First-principles data

| compound | space group | case | method | remark | result |
|---|---|---|---|---|---|
| La₃CrAlS₇ | P6₃ | Sᵢ⁰ center, simulation box of 24 atoms | r²SCAN | - | net spin moment of the cell 8 μB; largest spin moment on one atom 3.447 μB |
| orthorhombic perovskite SrSnO₃ | Pnma | Cr_Sn center, substitution level 1/8 | r²SCAN+rVV10 | - | net spin moment of the cell 2 μB; largest spin moment on one atom 1.801 μB |
| Pd₂In₃ | P3̄m1 | Mn_Pd center, substitution level 1/12 | r²SCAN+rVV10 | - | net spin moment of the cell 3.822 μB; largest spin moment on one atom 3.977 μB |
| Ba2SiO2S2 | P21/m | As substituting for S (5-fold site), 1 in 8 | MN15-L | - | net spin moment of the cell 1 μB; largest spin moment on one atom 0.400 μB |
| Tl₃TiOF₅ | P1 | Sb_Ti center, substitution level 1/4 | LDA | - | net spin moment of the cell 1 μB; largest spin moment on one atom 0.515 μB |
| ordered Na₂AgP₀.₅Sb₀.₅ | Amm2 | Si_Sb center, substitution level 1/4 | LDA | doubtful: the moment doesn't fit the electron count, so bands are partly filled on this k-mesh | net spin moment of the cell 0.776 μB; largest spin moment on one atom 0.390 μB |
| CsK₂ScP₂O₈ | P3̄m1 | Pᵢ⁰ center, simulation box of 28 atoms | r²SCAN | - | net spin moment of the cell 1 μB; largest spin moment on one atom 0.181 μB |
| Rb₂SiH₅F | I4mm | V_H⁰ center (site 1 of 2), simulation box of 36 atoms | SOGGA | - | net spin moment of the cell 1 μB; largest spin moment on one atom 0.124 μB |
| RaPdO₃ | P6₃mc | Co_Pd center, substitution level 1/6 | TASK | - | net spin moment of the cell 4.991 μB; largest spin moment on one atom 3.160 μB |
| tetragonal CaWO₄ | - | Sc_W center, substitution level 1/8 | SOGGA | - | net spin moment of the cell 3 μB; largest spin moment on one atom 0.499 μB |
| stannite Cu₂HgGeS₄ | - | vanadium incorporated on the Hg sublattice, substitution level 1/5 | r²SCAN | doubtful: the run may have ended in a false, metastable or unconverged electronic or spin state | net spin moment of the cell 2.926 μB; largest spin moment on one atom 2.336 μB |
| BaAl₂S₂Se₂ | Cccm | As_Se center, dopant: As, 6.25% | r²SCAN | - | net spin moment of the cell 1 μB; largest spin moment on one atom 0.415 μB |
| AgHgSI | Pmma | Se_I center (6-fold site), substitution level 1/8 | MS0 | - | net spin moment of the cell 0.998 μB; largest spin moment on one atom 0.316 μB |
| zircon-type ScVO₄ | - | Pb_Sc center, dopant: Pb, 25% | mBJ | - | net spin moment of the cell 1 μB; largest spin moment on one atom 0.364 μB |
| Rb₂P₃ | Fmmm | Hᵢ⁰ center, simulation box of 30 atoms | AM05 | - | net spin moment of the cell 1 μB; largest spin moment on one atom 0.095 μB |
| AsP | - | Ge_As center in a sheet, dopant: Ge, 12.5% | SOGGA | - | net spin moment of the cell 1 μB; largest spin moment on one atom 0.213 μB |
| SnSi₅C₆ | Pmm2 | V_C⁰ center (site 1 of 4), simulation box of 72 atoms | N12 | doubtful | net spin moment of the cell 0.158 μB; largest spin moment on one atom 0.012 μB |
| TiN3Cl3 | P-1 | S substituting for Cl (site 2 of 3), 1 in 12 | r²SCAN+rVV10 | - | net spin moment of the cell 1 μB; largest spin moment on one atom 0.601 μB |
| TiMn2O6 | P-31m | neutral O vacancy, 27-atom cell | r²SCAN | not the ground state | net spin moment of the cell 20 μB; largest spin moment on one atom 3.238 μB |
| NaLa₂TaO₆ | R3 | Na_La⁰ center (site 1 of 2), simulation box of 30 atoms | vdW-DF-cx | - | net spin moment of the cell 2 μB |
| Cu₂CdSiSe₂Te₂ | C2 | Sb_Si center, substitution level 1/5 | WC | doubtful | net spin moment of the cell 0.474 μB; largest spin moment on one atom 0.041 μB |
| VP2O7 | C2/c | Ta substituting for V, 1 in 4 | r²SCAN | - | net spin moment of the cell 4 μB; largest spin moment on one atom 1.581 μB |
| scheelite-type SrMoO4 | I41/a | Rh substituting for Mo, 12.5% Rh | r²SCAN+rVV10 | - | net spin moment of the cell 1 μB; largest spin moment on one atom 0.382 μB |
| delafossite CuAlO₂ | R3̄m | Hg_Al center, substitution level 1/7 | r²SCAN+D3(BJ)-ATM | - | net spin moment of the cell 1 μB; largest spin moment on one atom 0.132 μB |